Simulation summary

Crystal & Case & Functional & Remark & Mean ICOHP of the intact Rh–Rh back bonds before modification, for surface Rh bonded to 1 F of the added atoms [eV] & Mean ICOHP of the intact Rh–Rh back bonds after modification, for surface Rh bonded to 1 added F [eV] \\
\hline
Rh(111) slab, initially bare, with F surface coverage of 1.3 atoms per square nanometre & lateral cell area of 0.75 nm² & r2SCAN+rVV10 & from a provisional projection; its electronic state is in doubt; r2SCAN+rVV10's magnetism here may be an artefact & -1.27 & -1.19 \\